Calculated properties

With r²SCAN, we obtain for NbCsO₂F₂ [I4/mcm] a crystal density of 4.64 g cm⁻³ and a cohesive energy per atom of 5.54 eV atom⁻¹.
With HSE06, we obtain for Nd3In2Al3O12 [Ia-3d] (remark: 4f levels left out) a computed direct band gap of 5.19 eV.
Calculations on CsNaCaI3Br [Pnma] with r²SCAN yield a high-frequency dielectric constant ε∞ (r2SCAN) of 3.10.
Calculations on Na5As3 [P4/mmm] with r²SCAN yield a net spin moment of 0.00 μB/atom.
With Boltzmann equation in PET-MAD, on a structure that the potential relaxed and DFT didn't, we obtain for BeZnSe₂ [I4̄2d] (temperature: 300) a relative weight of the Wigner coherence term in κ_lat at room temperature (BTE with an ML interatomic potential) of 0.87 %, a four-phonon scattering fraction for heat-carrying phonons at room temperature (BTE, MLIP) of 7.9 %, a thermal-conductivity-weighted median phonon mean free path at room temperature from the BTE with a machine-learning interatomic potential of 165.1 nm, a MLIP lattice thermal conductivity in the a direction at room temperature from the phonon BTE of 18.72 W/(m K), a κph,b (300 K, MLIP + BTE) of 18.72 W/(m K) and a MLIP-based BTE lattice thermal conductivity along c at room temperature of 17.67 W/(m K).
Calculations on the (010) surface of Pd2P3S [P21] with r2SCAN+rVV10 yield a γ_surf of 0.97 J m-2.
Calculations on Lu₂IBr₅ [C2] (temperature: 300) with HSE06 yield a lattice thermal conductivity along the c axis at room temperature (BTE, HSE06) of 0.62 W/(m K).
With r2SCAN+rVV10, we obtain for Si₃O₆Se [Cm] a formation energy from the elements of -2.67 eV atom⁻¹.
With r2SCAN+U, we obtain for ZnNiO2 [P4/mmm] (temperature: 300, grain: 20) (remark: without scattering by spins) a phonon thermal conductivity κph in the direction where it is highest, from the Boltzmann equation with r2SCAN+U at room temperature of 20.38 W/(m K), a directionally averaged isotopically pure lattice thermal conductivity κ_lat at room temperature from the Boltzmann transport equation with r²SCAN+U of 20.17 W/(m K), a lattice thermal conductivity along the a axis at room temperature from the Boltzmann transport equation with r2SCAN+U of 20.38 W/(m K), a lattice contribution to the thermal conductivity along b at room temperature (Peierls–Boltzmann equation, r2SCAN with a Hubbard U correction) of 20.38 W/(m K) and a r²SCAN+U Boltzmann transport lattice thermal conductivity κ_lat along [001] at room temperature of 18.64 W/(m K).
Calculations on Bi₁₂LaSr₁₅Br₄ [Im3̄m] with phonons alone in r2SCAN, at 300 K yield an electron MFP at room temperature from r²SCAN of 6.4 nm.
Calculations on Bi₂In₂RbCs₅As₂ [C2/m] (temperature: 300) with Boltzmann equation in PET-MAD, on a structure that the potential relaxed and DFT didn't yield a relative weight of the Wigner coherence term in κ_lat at room temperature (BTE with an ML interatomic potential) of 39.55 %, a four-phonon scattering fraction for heat-carrying phonons at room temperature (BTE, MLIP) of 26.1 %, a thermal-conductivity-weighted median phonon mean free path at room temperature from the BTE with a machine-learning interatomic potential of 3.5 nm, a MLIP lattice thermal conductivity in the a direction at room temperature from the phonon BTE of 0.17 W/(m K), a κph,b (300 K, MLIP + BTE) of 0.33 W/(m K) and a MLIP-based BTE lattice thermal conductivity along c at room temperature of 0.22 W/(m K).
With r2SCAN+rVV10, we obtain for La₇Po₈ [Fm3̄m] an atomic volume of 37.9 Å^3/atom.
Calculations on Li5V2Fe4C2F5 [P4/nmm] with a learned potential, quasi-harmonic to first order, on a structure that the potential relaxed and DFT didn't yield an average linear thermal expansion coefficient at room temperature (machine-learning potential) of 18.3 10⁻⁶/K, a MLIP-predicted mode-averaged Gruneisen parameter at room temperature of 1.77, a thermal pressure coefficient αK_T at room temperature (MLIP) of 6.46 MPa/K, a MLIP-predicted coefficient of thermal expansion αa at room temperature of 16.1 10⁻⁶/K, an αb (300 K, MLIP) of 16.1 10⁻⁶/K and a MLIP-predicted c-axis CTE at room temperature of 22.8 10⁻⁶/K.
With r2SCAN+rVV10, we obtain for a (123̄2)-oriented surface of SiPF₇ [R3m] a γ_surf of 0.09 J m-2.
With r²SCAN, we obtain for a (101̄0)-oriented surface of Sr₆La₃Ga₂GeV₆O₂₇ [P3̄1m] a γ_surf of 1.21 J m-2.
With HSE06, we obtain for OsAsSe [P2₁/c] a computed direct band gap of 2.17 eV.
With r²SCAN, we obtain for Fe₆TaGe₆ [P6/mmm] a highest magnetic moment on any atom of 2.50 μB, a magnetisation μ0M of 0.00 T, a magnitude of the spin polarisation P at the Fermi energy of 0.00 % and a magnetic energy difference ΔE = E_other − EFM (lowest-energy other order) of -32 meV per magnetic atom.
With r²SCAN, we obtain for ScBiO₄ [Cmmm] an atomic volume of 12.9 Å^3/atom.
With r2SCAN+U, we obtain for Nd2WO6 [C2/c] an incompressibility of 119 GPa.
Calculations on ScBa₃N₃ [Pnma] with r²SCAN yield a formation energy from the elements of -0.95 eV atom⁻¹.
In experiments on V2O5 (Pmmn), the refractive index is 2.42. With r2SCAN+U, of the electrons alone, at long wavelengths, we obtain for divanadium pentoxide (V₂O₅) [P4/n] a Δn of 0.487 and a n of 2.304.
With Meep, on r2SCAN, we obtain for Co3RuB5 [Cm] a polarization extinction ratio (PER) of the wire grid at 248 nm of 34.4 dB and a wire-grid transmission for the passed polarisation at 248 nm of 44 %.
Calculations on TiHf₅N₅ [C2/m] with anisotropic Eliashberg theory in r2SCAN yield an anisotropic Eliashberg Tc (r2SCAN) of 5.9 K.
With r²SCAN, we obtain for NbTaK₂O₆ [R3m] a net spin moment of 0.00 μB/atom.
Calculations on RuBO₃ [R3̄c] with r²SCAN yield a crystal density of 5.79 g cm⁻³, an E_compound − E_competing phases of 57 meV per atom and a cohesive energy per atom of 5.95 eV atom⁻¹.
When BiOF (P4/nmm) is measured, the band gap is 3.6 eV (direct) and the band gap is 3.6 eV (matlockite (PbFCl) type). Calculations on zavaritskite (bismuthyl fluoride) [P4/nmm] with HSE06 yield a computed direct band gap of 4.50 eV and a computed band gap including spin-orbit coupling of 4.02 eV.
Calculations on the (010) surface of (NO)F·4HF [Cc] with r2SCAN+rVV10 yield a γ_surf of 0.20 J m-2.
Calculations on Al2CS [I-42d] with HSE06 yield an atomic volume of 15.2 Å^3/atom.
Calculations on technetium(III) bromide (TcBr₃) [Pmmn] with an independent-particle absorption spectrum (r2SCAN+rVV10, shifted to HSE06's gap) yield a computed energy of the absorption threshold above the fundamental gap of 0.03 eV, a birefringence at a wavelength of 589 nm of 0.426 and an index of refraction n for 589 nm light of 2.37.
Calculations on rhodium orthovanadate (RhVO₄) [P4₃] with r2SCAN+U yield a magnetisation μ0M of 0.00 T.
When (SF3)(BF4) (phase not stated) is measured, the formation enthalpy is -2025 kJ/mol (298 K). With r2SCAN+rVV10, we obtain for trifluorosulfonium tetrafluoroborate ((SF₃)(BF₄)) [P23] a formation energy from the elements of -2.37 eV atom⁻¹.
Calculations on TiCu₄Se₄ [P4̄3m] (temperature: 300) with Boltzmann equation in PBEsol yield an average lattice thermal conductivity at room temperature from the Boltzmann transport equation (PBEsol) of 4.00 W/(m K), a smallest eigenvalue of κ_lat (PBEsol, phonon BTE, T = 300 K) of 4.00 W/(m K), a κL,max/κL,min at room temperature from the PBEsol phonon BTE of 1.00, a mean frequency-normalised phonon broadening at room temperature from Boltzmann transport with the PBEsol functional of 3.09 % and a coherence fraction κC/κL at room temperature (PBEsol, BTE) of 2.85 %.